RPBE//rev-vdW-DF2 predicts that the reaction cyclo[CH(CH2CH3)CH2CH2CH2CH2CH2]* → cyclo[C(CH2CH3)CH2CH2CH2CH2CH2]* + H* on Mo(111) has an energy of the transition state relative to the gas-phase reactant of 1.31 eV.